Task: estimate the r2SCAN+rVV10, for the best-conducting or the mean polarisation result for Ti2AuN (space group P63/mmc).
Answer: energy of the lowest plasmon for the best-conducting or the mean polarisation 13.04 eV

Task: estimate the r2SCAN+rVV10, for the best-conducting or the mean polarisation result for Ca$_5$Au$_4$Te$_3$ (space group P$\bar{3}$m1).
Answer: energy of the lowest plasmon for the best-conducting or the mean polarisation 1.24 eV

Task: estimate the r2SCAN, for the best-conducting or the mean polarisation result for Li$_2$MgAl (space group F$\bar{4}$3m).
Answer: energy of the lowest plasmon for the best-conducting or the mean polarisation 1.61 eV

Q: What does r2SCAN, for the best-conducting or the mean polarisation give for Sr3Ni6Zn2Ge (space group P-3m1) (remark: above a zero of ε1 at 5.90 eV that is too damped to count)?
A: The energy of the lowest plasmon for the best-conducting or the mean polarisation is 11.67 eV.

Task: estimate the r2SCAN, for the best-conducting or the mean polarisation result for ZrSCl (space group Pmmn).
Answer: energy of the lowest plasmon for the best-conducting or the mean polarisation 2.45 eV

Task: estimate the r2SCAN, for the best-conducting or the mean polarisation result for IrPtP (space group F$\bar{4}$3m).
Answer: energy of the lowest plasmon for the best-conducting or the mean polarisation 13.85 eV

Q: What does r2SCAN+rVV10, for the best-conducting or the mean polarisation give for Hg$_2$GeSe (space group P$\bar{3}$m1)?
A: The energy of the lowest plasmon for the best-conducting or the mean polarisation is 11.60 eV.

Task: estimate the r2SCAN, for the best-conducting or the mean polarisation result for Li$_2$RhSb (space group F$\bar{4}$3m).
Answer: energy of the lowest plasmon for the best-conducting or the mean polarisation 3.08 eV

Task: estimate the r2SCAN, for the best-conducting or the mean polarisation result for LuSe$_2$S (space group Cmcm).
Answer: energy of the lowest plasmon for the best-conducting or the mean polarisation 3.64 eV

Task: estimate the r2SCAN+rVV10, for the best-conducting or the mean polarisation result for RbScI$_3$ (space group P6$_3$/mmc).
Answer: energy of the lowest plasmon for the best-conducting or the mean polarisation 1.35 eV

Q: What does PBEsol, for the best-conducting or the mean polarisation give for Ac$_3$In (space group Pm$\bar{3}$m) (wavelength: 532, thickness: 10) (remark: above a zero of ε1 at 0.87 eV that is too damped to count)?
A: The energy of the lowest plasmon for the best-conducting or the mean polarisation is 9.76 eV.

Q: What does r2SCAN, for the best-conducting or the mean polarisation give for CuSb$_2$Te$_2$I (space group P$\bar{3}$m1) (remark: above a zero of ε1 at 0.95 eV that is too damped to count)?
A: The energy of the lowest plasmon for the best-conducting or the mean polarisation is 16.29 eV.

Task: estimate the r2SCAN, for the best-conducting or the mean polarisation result for AcBiTe (space group I4/mmm).
Answer: energy of the lowest plasmon for the best-conducting or the mean polarisation 12.93 eV

Q: What does PBEsol, for the best-conducting or the mean polarisation give for MgZnGa (space group P4/nmm) (wavelength: 633, thickness: 10)?
A: The energy of the lowest plasmon for the best-conducting or the mean polarisation is 12.73 eV.

Task: estimate the r2SCAN, for the best-conducting or the mean polarisation result for Li$_4$AgH$_3$ (space group R$\bar{3}$m).
Answer: energy of the lowest plasmon for the best-conducting or the mean polarisation 2.72 eV

Q: What does r2SCAN, for the best-conducting or the mean polarisation give for PtCdSn (space group F$\bar{4}$3m) (wavelength: 633, thickness: 10) (remark: above a zero of ε1 at 2.43 eV that is too damped to count)?
A: The energy of the lowest plasmon for the best-conducting or the mean polarisation is 12.42 eV.

Task: estimate the r2SCAN+rVV10, for the best-conducting or the mean polarisation result for B8 BeTe.
Answer: energy of the lowest plasmon for the best-conducting or the mean polarisation 18.05 eV

Task: estimate the r2SCAN, for the best-conducting or the mean polarisation result for Ra$_2$Pt (space group R$\bar{3}$m) (wavelength: 633, thickness: 10).
Answer: energy of the lowest plasmon for the best-conducting or the mean polarisation 6.33 eV

Task: estimate the r2SCAN, for the best-conducting or the mean polarisation result for ScHfN2 (space group R-3m).
Answer: energy of the lowest plasmon for the best-conducting or the mean polarisation 2.52 eV

Task: estimate the r2SCAN+rVV10, for the best-conducting or the mean polarisation result for NaLaRhH6 (space group Pmmm) (wavelength: 633, thickness: 10).
Answer: energy of the lowest plasmon for the best-conducting or the mean polarisation 2.40 eV and photon energy at which transitions between bands give an ε2 of 1 for the best-conducting or the mean polarisation 3.06 eV

Task: estimate the PBEsol, for the best-conducting or the mean polarisation result for Th$_2$CdTe (space group Fm$\bar{3}$m) (wavelength: 633, thickness: 10).
Answer: energy of the lowest plasmon for the best-conducting or the mean polarisation 13.94 eV

Q: What does PBEsol, for the best-conducting or the mean polarisation give for Li2Mg2In (space group R3m) (wavelength: 300, thickness: 10) (remark: above a zero of ε1 at 1.04 eV that is too damped to count)?
A: The energy of the lowest plasmon for the best-conducting or the mean polarisation is 10.59 eV.

Q: What does r2SCAN, for the best-conducting or the mean polarisation give for CaNiCd2 (space group Cmcm) (remark: above a zero of ε1 at 2.98 eV that is too damped to count)?
A: The energy of the lowest plasmon for the best-conducting or the mean polarisation is 9.16 eV.

Q: What does r2SCAN+rVV10, for the best-conducting or the mean polarisation give for KTl$_2$Bi (space group Fm$\bar{3}$m) (remark: above a zero of ε1 at 0.43 eV that is too damped to count)?
A: The energy of the lowest plasmon for the best-conducting or the mean polarisation is 10.85 eV.

Q: What does r2SCAN, for the best-conducting or the mean polarisation give for Mg4Pt3Sb4 (space group P-43m)?
A: The energy of the lowest plasmon for the best-conducting or the mean polarisation is 15.45 eV.

Task: estimate the PBEsol, for the best-conducting or the mean polarisation result for Mg$_6$PdGa$_2$ (space group P$\bar{6}$2m) (wavelength: 300, thickness: 10).
Answer: energy of the lowest plasmon for the best-conducting or the mean polarisation 12.05 eV

Q: What does r2SCAN+rVV10, for the best-conducting or the mean polarisation give for LuHCl (space group R$\bar{3}$m) (remark: above a zero of ε1 at 0.48 eV that is too damped to count)?
A: The energy of the lowest plasmon for the best-conducting or the mean polarisation is 3.99 eV.

Q: What does r2SCAN, for the best-conducting or the mean polarisation give for C15 CaNi$_2$?
A: The energy of the lowest plasmon for the best-conducting or the mean polarisation is 9.26 eV.

Task: estimate the r2SCAN, for the best-conducting or the mean polarisation result for HfZr2Sb3 (space group Cmcm).
Answer: energy of the lowest plasmon for the best-conducting or the mean polarisation 17.31 eV

Task: estimate the r2SCAN, for the best-conducting or the mean polarisation result for BiPtS (space group Imma) (remark: above a zero of ε1 at 8.78 eV that is too damped to count).
Answer: energy of the lowest plasmon for the best-conducting or the mean polarisation 17.56 eV

Task: estimate the r2SCAN, for the best-conducting or the mean polarisation result for Sc$_2$Hf$_3$Ti$_7$N$_{12}$ (space group Cmmm).
Answer: energy of the lowest plasmon for the best-conducting or the mean polarisation 2.54 eV

Q: What does r2SCAN, for the best-conducting or the mean polarisation give for Ta$_2$Nb$_3$ (space group Fmmm) (wavelength: 827, thickness: 10)?
A: The energy of the lowest plasmon for the best-conducting or the mean polarisation is 13.70 eV.